Computed values

Compound  Space group  Case  Method  Remark  Result
Ni₇In₂GaN₂(001) slab  Amm2  -  RPBE  -  Ead of O using RPBE 0.93 eV; CO adsorption energy (RPBE) -1.01 eV; O adsorption energy minus CO adsorption energy (RPBE) 1.94 eV
CsTa₆Si₆N₁₅F(0001) slab  P6̄  slab: large  RPBE  relaxed again to a c axis 15% longer than its try's  Ead of O using RPBE 3.19 eV
Ni6HgIn  P-6m2  (10-10) surface  RPBE  relaxed again to a volume 8% larger than its try's  Ead of O using RPBE 0.56 eV; CO adsorption energy (RPBE) -1.52 eV; O adsorption energy minus CO adsorption energy (RPBE) 2.08 eV
Pt₈Ga₂AlGe₅(011) slab  Pm  slab: large  RPBE  -  Ead of O using RPBE 0.71 eV; CO adsorption energy (RPBE) -0.61 eV; O adsorption energy minus CO adsorption energy (RPBE) 1.32 eV
Li₆Rh₄Pt₈Ge₃Si₃(100) slab  C2/m  -  RPBE  -  Ead of O using RPBE 0.25 eV; CO adsorption energy (RPBE) -1.00 eV; O adsorption energy minus CO adsorption energy (RPBE) 1.24 eV
Pd₆SnSi₂(112̄1) slab  P6̄  -  RPBE  -  Ead of O using RPBE 0.36 eV; CO adsorption energy (RPBE) -1.13 eV; O adsorption energy minus CO adsorption energy (RPBE) 1.49 eV
Co₂Zn(001) slab  P2₁/m  slab: large  RPBE  -  Ead of O using RPBE 0.41 eV
Co4Pt5  I4/mmm  (301) surface  RPBE  -  Ead of O using RPBE 0.65 eV; CO adsorption energy (RPBE) -1.29 eV; O adsorption energy minus CO adsorption energy (RPBE) 1.94 eV
Ni₆GeSi(001) slab  P4/mmm  -  RPBE  -  Ead of O using RPBE -0.35 eV; CO adsorption energy (RPBE) -1.84 eV; O adsorption energy minus CO adsorption energy (RPBE) 1.49 eV
Ni2AsTe2  P63/mmc  (0001) surface, slab: large  RPBE  -  Ead of O using RPBE 2.14 eV; OH adsorption energy (RPBE) 1.29 eV; O adsorption energy minus OH adsorption energy (RPBE) 0.85 eV
MnRh₂ZnSb(0001) slab  P3m1  -  RPBE  -  Ead of O using RPBE 0.37 eV; CO adsorption energy (RPBE) -1.52 eV; O adsorption energy minus CO adsorption energy (RPBE) 1.89 eV
CsTa₁₄Si₁₄N₃₅(0001) slab  P6̄  slab: large  RPBE  -  Ead of O using RPBE 1.50 eV
FeAlCrO₄(110) slab  P4₁22  -  RPBE  -  Ead of O using RPBE 0.51 eV; CO adsorption energy (RPBE) -1.27 eV; O adsorption energy minus CO adsorption energy (RPBE) 1.78 eV
La₅Au₂Bi₃Sb₂(011̄4) slab  P3̄m1  -  RPBE  -  Ead of O using RPBE -1.63 eV; CO adsorption energy (RPBE) -0.64 eV; O adsorption energy minus CO adsorption energy (RPBE) -0.99 eV
Ba2Sr2NiFeMo2O12  R-3m  (0001) surface  RPBE  -  Ead of O using RPBE 0.57 eV
Ni₈In₃GaN₂(001) slab  P2₁/m  -  RPBE  -  Ead of O using RPBE 0.69 eV; CO adsorption energy (RPBE) -1.31 eV; O adsorption energy minus CO adsorption energy (RPBE) 2.00 eV
KCo₃O₆(001) slab  Cmcm  slab: large  RPBE  -  Ead of O using RPBE 3.25 eV; OOH adsorption energy (RPBE) 3.73 eV; O adsorption energy minus OOH adsorption energy (RPBE) -0.48 eV
Mn₉Pd₁₀Ge₈(001) slab  Cm  -  RPBE  -  Ead of O using RPBE 0.48 eV
SnMo₆Se₈ Chevrel phase(101̄1) slab  -  -  RPBE  -  Ead of O using RPBE 0.70 eV
ZrPt₃(0001) slab  P6₃/mmc  -  RPBE  -  Ead of O using RPBE 0.45 eV; CO adsorption energy (RPBE) -1.01 eV; O adsorption energy minus CO adsorption energy (RPBE) 1.46 eV
Co₂MnN₃(010) slab  Imm2  -  RPBE  -  Ead of O using RPBE 1.58 eV; CO adsorption energy (RPBE) -0.79 eV; O adsorption energy minus CO adsorption energy (RPBE) 2.37 eV
W₅Ge₃(110) slab  I4/mcm  -  RPBE  -  Ead of O using RPBE -1.01 eV; Ead of C using RPBE 1.11 eV; RPBE adsorption energy difference E_ads(C) − E_ads(O) 2.12 eV
Fe₇Pt(110) slab  Im3̄m  -  RPBE  -  Ead of O using RPBE -0.77 eV
MnCr₂O₆(101) slab  P4₂/mnm  slab: large  RPBE  -  Ead of O using RPBE 2.03 eV; OH adsorption energy (RPBE) 1.00 eV; O adsorption energy minus OH adsorption energy (RPBE) 1.03 eV